{"formula": "AuCu₂GeTe₄", "sg": "No. 121", "case": "S dopant on a Te site (S_{Te}), 1-in-16 replacement", "xc": "r²SCAN", "average DOS within approximately ±0.4 eV of the Fermi level [states/eV per atom]": 0.424}
{"formula": "Ti₄RhCo", "sg": "No. 123", "case": "neutral Rh-site vacancy (V_{Rh}), relative to the pure elements, supercell of 24 atoms", "xc": "optPBE-vdW", "remark": "doubtful", "formation energy [eV]": 2.69}
{"formula": "Y₂AgSe (110)", "sg": "No. 63", "case": "film thickness 7.8 Å", "xc": "optPBE-vdW", "remark": "doubtful: it includes the strain energy of another functional's geometry", "surface energy [J m⁻²]": 1.19}
{"formula": "Co₄AlSi₃Ge₄", "sg": "No. 121", "xc": "GGA-PBEsol", "calculated energy band gap [eV]": 0.00}